Computed values

We ran r²SCAN on SrCaHgPb [#216] and found that its volume is 30.9 Å³ per atom.
When Y$_2$Ag$_5$Al$_5$ [#47] is calculated with r²SCAN, the colour CIELAB (L*) is 78, the colour CIELAB (a*) is -1, the colour CIELAB (b*) is -1 and the colour CIELAB (C*) is 2.
We ran r2SCAN+rVV10 on BaCaGeS4 [#11] (remark: elastically unstable) and found that its elastic constant (C44) is 18.8 GPa, its elastic constant (C55) is 30.1 GPa, its elastic constant (C66) is -2.9 GPa, its elastic constant (C15) is -15.5 GPa, its elastic constant (C25) is 1.1 GPa and its elastic constant (C35) is 7.8 GPa.
We ran r2SCAN+rVV10 on Cs$_3$La$_3$HfS$_8$ [#166] and found that its electrons per atom (filled shells, S 3p) is 4.9 and its band centre from the valence band top (filled shells, S 3p) is -1.21 eV.